Cs2CdAsH [P21/m], (100) surface, 7.2 Å film by PET-OMat-S+D3(BJ) (machine-learned potential) -> surface energy 0.15 J/m2
tetragonal RhZrMg2 [#139], (100) slab, d_slab = 4.3 Å by r²SCAN -> surface energy 1.25 J/m2